* In3Al2B3P8 in P222, +2% biaxial strain in the (010) plane, other dimensions held: DFT-PBEsol calculated band gap 0.49 eV
* intermetallic TaMo6 in I4/mmm: DFT-HSE06 volume 15.7 Å³ per atom